Compound & Functional & Remark & Gibbs adsorption energy within the harmonic approximation at 200 °C and 10 Pa [eV] & Gibbs adsorption energy within the harmonic approximation at 300 °C and 10 Pa [eV] & Gibbs adsorption energy within the harmonic approximation at 400 °C and 10 Pa [eV] \\
\hline
RuO3* on Al/Ru-terminated RuAl(110) & rev-vdW-DF2 & this method missed its lab check on binding energies; some starts fell apart, so it may be short-lived & -3.97 & -3.69 & -3.41 \\